First-principles data

## Cs2Na3InO4 [P21/c]
DFT (r2SCAN) results
volume: 18.7 Å³ per atom

## Ir4Ni3V2 [C2/m]
DFT (r2SCAN) results
Ni–Ni nearest-neighbor distance: 2.55 angstrom
Ir–Ir nearest-neighbor distance: 2.56 angstrom
closest Ni–Ir contact distance: 2.56 angstrom
closest V–Ir contact distance: 2.57 angstrom

## VPt5P [P4/mmm]
DFT (r2SCAN) results
n(V 3d) per atom summed over filled states: 3.7
V 3d-band center vs. EF (occupied states): -2.21 eV
n(Pt 5d) per atom summed over filled states: 8.9
Pt 5d-band center vs. EF (occupied states): -4.05 eV
n(P 3p) per atom summed over filled states: 3.5
P 3p-band center vs. EF (occupied states): -6.64 eV

## CoH4Y [Cmcm]
DFT (r2SCAN) results
Curie–Weiss temperature: -820 K

## InNi8Sc3 [R3m]
DFT (r2SCAN) results
average net Bader charge per Sc atom: 1.53 e
average net Bader charge per Ni atom: -0.60 e
average net Bader charge per In atom: 0.22 e

## C12H8O10P2W2 [P-1]
r2SCAN+rVV10 shifted to the HSE06 gap results
long-wavelength index of refraction: 2.08
high-frequency dielectric constant: 4.31
n at 589 nm: 2.22
birefringence Δn at long wavelengths: 0.137
birefringence at 589 nm: 0.176
νd: 9.7

## MgCo(OH)2Cl2 [P3m1]
r2SCAN+U+rVV10 results
E_VBM − E_VBM(opposite spin): 0.27 eV
conduction band edge splitting ΔEc between spin channels: 0.79 eV

## BaRhSn [P2_1/c]
DFT (r2SCAN) results
formation energy: -0.68 eV atom⁻¹

## Nb2Sn3Zr3 [P6_3/mcm]
DFT (r2SCAN) results
bare intraband plasma frequency ħω_p: 2.36 eV
minimum unscreened plasma energy over polarizations: 1.84 eV
energy of the lowest plasmon mode: 17.03 eV
solar absorptivity of the opaque material: 47 %
VLT (10 nm film): 25 %
hyperbolic bandwidth: 0.00 eV

## C6H4ClIO2S [P2_1/c]
r2SCAN+rVV10 results
S-site Vzz: 7.03 ×10²¹ V/m²
ηQ(S): 0.05
S quadrupolar coupling constant CQ (absolute value): 11.8 MHz
highest S NQR frequency: 5.90 MHz
I-site Vzz: 119 ×10²¹ V/m²
ηQ(I): 0.16

## HfSe4U [C2/m]
hybrid DFT (HSE06) results
theoretical electronic band gap: 1.59 eV

## IrSn2Ti8 [Immm]
DFT (r2SCAN) results
closest Ti–Ir contact distance: 2.48 angstrom
closest Ti–Sn contact distance: 2.83 angstrom
Ti–Ti nearest-neighbor distance: 2.83 angstrom

## Br2HgI2In4 [C2/m]
r2SCAN+rVV10 results
volume: 33.7 Å³ per atom

## Rh3Ti4 [R-3]
DFT (r2SCAN) results
volume-normalized absorption cross section of a small nanosphere in water (400–700 nm): 15 μm²/μm³
volume-normalized absorption cross section of a small nanosphere in water (700–1350 nm): 3.6 μm²/μm³

## O4ThTi [I4_1/amd]
DFT (r2SCAN) results
CBM effective mass: 2.00 m₀

## CrHfN [P4/nmm]
DFT (r2SCAN) results
n(Cr 3d) per atom summed over filled states: 5.0
Cr 3d-band center vs. EF (occupied states): -2.53 eV
n(Hf 5d) per atom summed over filled states: 2.5
Hf 5d-band center vs. EF (occupied states): -4.23 eV
n(N 2p) per atom summed over filled states: 4.1
N 2p-band center vs. EF (occupied states): -5.58 eV